First-principles data

compound; system; method; d(Zr–I) [Å]
gaseous ZrI⁺; triplet, cation of: zirconium monoiodide; ωB97X-D3(BJ); 2.550
gaseous ZrI⁻; triplet, anion of: zirconium monoiodide; ωB97X-D3(BJ); 2.793